NiZrP2 (P4/nmm), Sb(P) center (8-fold site), substituted fraction x = 1/16 by LDA (remark: doubtful: it includes the strain energy of another functional's geometry) -> ΔE_sub 1.75 eV
1T-tantalum disulphide, In(Ta) center, substituted fraction x = 1/9 by MACE-MPA-0 (machine-learned potential) (remark: doubtful: it includes the strain energy of another functional's geometry) -> ΔE_sub 2.60 eV
Pd3NiSi4 (Pm), Ge substituting for Si (site 2 of 4), 1 in 16 by optB86b-vdW (remark: doubtful: it includes the strain energy of another functional's geometry) -> ΔE_sub 0.21 eV
wolframite-type ScNbO4 (P2/c), Al substituting for Sc, 1 in 4 by PBEsol -> ΔE_sub 1.97 eV
GaAl2BAs4 (R3m), Ge(Ga) center, substituted fraction x = 1/4 by PET-OMat-S (machine-learned potential) -> ΔE_sub 1.01 eV
LaAuIn5 (P4/mmm), Cd(In) center (12-fold site), substituted fraction x = 1/20 by HSE06 (remark: doubtful: it includes the strain energy of another functional's geometry) -> ΔE_sub 0.04 eV
IrSn (P-3m1), Sb(Ir) center, substituted fraction x = 1/18 by PET-OMAD-S (machine-learned potential) -> ΔE_sub 1.25 eV
Cs3As (P63cm), S substituting for As, 1 in 6 by SG4 -> ΔE_sub -1.38 eV
TaB (Cmcm), Ag substituting for Ta, 1 in 14 by WC (remark: doubtful: it includes the strain energy of another functional's geometry) -> ΔE_sub 4.32 eV
thortveitite-type scandium digermanate, Te(Ge) center, substituted fraction x = 1/6 by r²SCAN (remark: doubtful) -> ΔE_sub 3.99 eV
Th3P4-type trihafnium tetranitride, La(Hf) center, substituted fraction x = 1/12 by LDA (remark: doubtful: it includes the strain energy of another functional's geometry) -> ΔE_sub 3.92 eV
YTi2Pd9 (P4/mmm), Cu(Pd) center (site 4 of 4), substituted fraction x = 1/18 by r²SCAN -> ΔE_sub 0.77 eV
Ta2GaC MAX phase, vanadium substitutional on tantalum, substituted fraction x = 1/16 by MACE-MPA-0 (machine-learned potential) -> ΔE_sub 0.03 eV
NbRu3Si2 (P4/mmm), W(Nb) center, substituted fraction x = 1/4 by r²SCAN+D3(BJ) -> ΔE_sub 0.56 eV
CdGe2O5 (P-1), Bi substituting for Cd, 1 in 4 by r²SCAN+rVV10 (remark: doubtful: it includes the strain energy of another functional's geometry) -> ΔE_sub 2.14 eV
SrRhAl4Si2 (P4/mmm), Ga(Al) center, substituted fraction x = 1/16 by r²SCAN+SOC -> ΔE_sub 0.32 eV
Rb2Mg3GeP4 (C222), Si(P) center, substituted fraction x = 1/16 by HSE06 -> ΔE_sub 2.47 eV
SrNb2V2O11 (Cm), Ta(V) center (site 1 of 2), substituted fraction x = 1/4 by optB88-vdW (remark: doubtful: it includes the strain energy of another functional's geometry) -> ΔE_sub -0.85 eV
Zr2RuPt3Si4 (P-4m2), Ta(Zr) center, substituted fraction x = 1/8 by PBEsol -> ΔE_sub 1.86 eV
tungsten digermanide (WGe2) (I4/mmm), Pd(W) center, substituted fraction x = 1/9 by BLYP (remark: doubtful: it includes the strain energy of another functional's geometry) -> ΔE_sub 0.07 eV
CsZnAs (C2/m), Si substituting for As, 1 in 12 by MACE-MPA-0 (machine-learned potential) -> ΔE_sub 1.47 eV
dinickel boride (Ni2B) (I4/mcm), Te(B) center, substituted fraction x = 1/8 by HSE06 -> ΔE_sub 2.76 eV
Fe14AlSi (P4/mmm), Cr substituting for Fe (site 3 of 5), 1 in 28 by SevenNet-0 (machine-learned potential) -> ΔE_sub -0.09 eV
MgAu2Sn (P4/mmm), Li(Au) center, substituted fraction x = 1/16 by PBEsol -> ΔE_sub -0.31 eV